Simulation summary

Formula	Space group	Case	Functional	Remark	Result
ordered CsPbI0.5Cl1.5Br	No. 69	-	PBEsol	-	hole mass (harmonic mean over directions) 0.154 m_e
Si2GeN4	No. 11	(010)-oriented surface, d_slab = 4.4 Å	PBEsol	-	ionization potential 5.95 eV
InGa2Al3P6	No. 8	-	PBEsol	-	hole mass (harmonic mean over directions) 0.276 m_e; shear modulus (Hill average) 45.11 GPa; Young's modulus (Hill average) 114.5 GPa; highest zone-centre vibration of the computed cell 431.1 cm⁻¹; energy of mixing from GaAlP2 and InAlP2 in the R3m structure -2.383 meV/atom; Poisson's ratio (Hill average) 0.269
ZnCdTe2	R3m	neutral Te vacancy (next to 3 Cd and 1 Zn), 28-atom cell, from the pure elements	PBE	-	formation energy 2.00 eV
Al6InGeP6As2	P1	far pair	RPBE	doubtful: it includes the strain energy of another functional's geometry	interaction energy of the pair (negative for attraction) -0.038 eV
boron nitride	-	(110) slab, ~8 Å thick, outermost B replaced by In	PBEsol	-	work function 3.97 eV
TaWS3Se	-	bromine at the selenium position (Br_Se) in a sheet, 25% Br-doped	PBEsol	-	height between the outermost atoms 3.336 Å; mean distance from the doped site to its 3 nearest neighbours 2.624 Å; change in area per atom -0.198 %
InCu3O2	R-3m	(0001) surface, 13.1 Å film	PBE	-	ionization potential 4.32 eV